[r2SCAN+rVV10] clean TiN (100) facet, (ethylcyclopentadienyl)(pyrrolyl)ruthenium adsorbed on a full inhibitor layer of acetylacetone (enol) (bound by Hacac → C5H7O2* + ½ H2; 3.4 per nm²), less one molecule per cell,, 1.78 nm² cell: minimum interatomic distance between N of the adsorbed molecule and H of the inhibitor layer = 2.48 Å, Δz of the precursor's Ru from the undisturbed layer's top heavy atom, positive above it = 3.0 Å, total Bader charge of the adsorbed molecule = 0.00 e
[rev-vdW-DF2//r2SCAN+rVV10] methyl-functionalized amorphous SiO2 (model of SiOCH) with 2.8 Si-CH3/nm² and 1.4 OH/nm², reaction C2H3O2* + N2H4 → AcOH + NHNH2* at a full inhibitor layer of acetic acid (bound by AcOH + OH* → C2H3O2* + H2O; 0.7 per nm²), 1.45 nm² cell (remark: r2SCAN+rVV10 missed its lab check on layers' densities and losses; one patch of a glass that a learned potential made; the slab may have a lower form): energy of the adsorbed products relative to the separated reactants = -0.06 eV, ΔE, separated reactants → separated products = 0.34 eV, desorption energy E_des of the gas-phase product = 0.39 eV
[transition-state theory on r2SCAN+rVV10] bare Ru(0001) surface, reaction C8H20NSi* → CH2* + C7H18NSi* at a full inhibitor layer of butyl(dimethylamino)dimethylsilane (bound by SiMe2(nBu)(NMe2) → SiC8H20N* + ½ H2; 1.9 per nm²), 1.57 nm² cell (remark: this method missed its lab check on layers' densities and losses; faster ways of decomposing weren't searched; the product can fall back, so it assumes a further step that takes 1 s; the products may lie far above their lowest places; with estimated vibrations): log10 of the site-normalised net rate (s⁻¹) at 150 °C, parallel reactions not considered = 5.2, log10 of the site-normalised net rate (s⁻¹) at 250 °C, parallel reactions not considered = 4.0, log10 of the site-normalised net rate (s⁻¹) at 350 °C, parallel reactions not considered = 3.3, log10 of the site-normalised net rate (s⁻¹) at 450 °C, parallel reactions not considered = 2.7
[optB88-vdW//r2SCAN+rVV10] amorphous HfO2 with 6.7 OH per nm², reaction O-[C2H6ClSi]* + HfCl4 → O-HfCl3* + [C2H6ClSi]Cl at a full inhibitor layer of dichlorodimethylsilane (bound by SiMe2Cl2 + H* → SiC2H6Cl* + HCl; 3.3 per nm²), less one molecule per cell,, 1.19 nm² cell (remark: not checked against measurements; an unconfirmed saddle; one patch of a glass that a learned potential made): energy of the transition state with respect to the separated reactants = 0.58 eV, activation energy from the adsorbed state = 1.68 eV
[transition-state theory on optB88-vdW//r2SCAN+rVV10] bare W(110) surface, reaction Hf(MeCp)2Me2 → Hf(MeCp)Me2* + MeCp* (Hf(MeCp)2Me2 = dimethylbis(methylcyclopentadienyl)hafnium) at a full inhibitor layer of butanethiol (bound by BuSH → C4H9S* + ½ H2; 6.1 per nm²), 1.48 nm² cell, gas at 10 Pa (remark: not checked against measurements; a structure isn't fully relaxed; a surface atom is drawn up, over an unknown barrier; from a constrained structure, not a true saddle; its electronic state is in doubt; the inhibitors move aside, over an unknown barrier; the top may be a constrained point on the way into the layer; with estimated vibrations): log10(k/s⁻¹) from the adsorbed state at 250 °C = -78.4
[rev-vdW-DF2//r2SCAN+rVV10] bare Cu(111) surface, pentakis(dimethylamido)tantalum adsorbed on a full inhibitor layer of aniline (bound by aniline → C6H6N* + ½ H2; 5.4 per nm²), less one molecule per cell,, 1.48 nm² cell (remark: not checked against measurements): non-dissociative adsorption energy (negative if bound) = -0.58 eV